We ran r2SCAN on α-phase Ga2O3 (space group R-3c) with 6.25% of the Ga atoms replaced by Nb (2.6×10²¹ cm⁻³) (periodic neutral impurities, r2SCAN lattice of the undoped host, spin-orbit coupling neglected) (remark: not checked against measurements; dopant states pin the Fermi level, so the carrier count is an estimate) and found that its share of the conduction band edge on Nb is 0.8 % and its spin splitting of the conduction band edge (minority minus majority) is 0.038 eV.